Calculations on rutile TiO2 with 2 Y for Ti and 1 O vacancy in 12 formula units (lowest arrangement found, stress-free, space group P1, the ideal rutile cell's axes a ≤ b) with PBEsol on r2SCAN+rVV10 geometries (remark: not checked against measurements; the rutile cell can't hold a distortion that may lower it) yield an average BEC of Y along a of 4.15 e, an avg. Y Born effective charge (BEC, bb component) of 4.10 e, an average Born effective charge of Y along the c axis of 4.88 e, an average BEC of Ti along a of 5.35 e, an avg. Ti Born effective charge (BEC, bb component) of 5.39 e and an average Born effective charge of Ti along the c axis of 6.18 e.
Calculations on CaTiO₃ in the perovskite structure with 2 Y and 2 Al substituting for Ca and Ti, respectively, per 8 f.u. (one quasi-random cell, stress-free, space group P1, pseudocubic axes a ≤ b ≤ c) with PBEsol on r2SCAN+rVV10 geometries (remark: not checked against measurements) yield an average BEC of Y along a of 3.71 e, an avg. Y Born effective charge (BEC, bb component) of 3.84 e, an average Born effective charge of Y along the c axis of 3.96 e, an average BEC of Ca along a of 2.49 e, an avg. Ca Born effective charge (BEC, bb component) of 2.52 e and an average Born effective charge of Ca along the c axis of 2.47 e.
With GGA-PBEsol, we obtain for rutile TiO2 with 4 Y for Ti and 2 O vacancies in 8 formula units (lowest arrangement found, stress-free, space group P1, the ideal rutile cell's axes a ≤ b) (remark: not checked against measurements; the rutile cell is probably only metastable) an average BEC of Y along a of 3.75 e, an avg. Y Born effective charge (BEC, bb component) of 3.75 e, an average Born effective charge of Y along the c axis of 4.38 e, an average BEC of Ti along a of 4.28 e, an avg. Ti Born effective charge (BEC, bb component) of 4.59 e and an average Born effective charge of Ti along the c axis of 4.29 e.
With PBEsol on r2SCAN+rVV10 geometries, we obtain for Y/Mo co-substituted rutile TiO₂ (2 Y and 1 Mo per 8 f.u., each replacing one Ti) (lowest arrangement found, stress-free, space group Imm2, the ideal rutile cell's axes a ≤ b) (remark: not checked against measurements) an average BEC of Y along a of 4.46 e, an avg. Y Born effective charge (BEC, bb component) of 4.46 e, an average Born effective charge of Y along the c axis of 4.86 e, an average BEC of O along a of -2.49 e, an avg. O Born effective charge (BEC, bb component) of -2.49 e and an average Born effective charge of O along the c axis of -2.85 e.
Calculations on the perovskite compound YAlO₃ (stress-free, space group Pnma, pseudocubic axes a ≤ b ≤ c) with PBEsol on r2SCAN+rVV10 geometries (remark: not checked against measurements) yield an average BEC of Y along a of 3.76 e, an avg. Y Born effective charge (BEC, bb component) of 3.97 e, an average Born effective charge of Y along the c axis of 3.97 e, an average BEC of Al along a of 2.93 e, an avg. Al Born effective charge (BEC, bb component) of 2.93 e and an average Born effective charge of Al along the c axis of 2.93 e.
Calculations on perovskite-type SrTiO₃ with 2 Y on the Ti sublattice and 1 vacancy on the O sublattice per 8 formula units (lowest arrangement found, stress-free, space group P1, pseudocubic axes a ≤ b ≤ c) with PBEsol on r2SCAN+rVV10 geometries (remark: not checked against measurements) yield an average BEC of Y along a of 4.53 e, an avg. Y Born effective charge (BEC, bb component) of 4.43 e, an average Born effective charge of Y along the c axis of 4.76 e, an average BEC of O along a of -2.68 e, an avg. O Born effective charge (BEC, bb component) of -2.76 e and an average Born effective charge of O along the c axis of -2.58 e.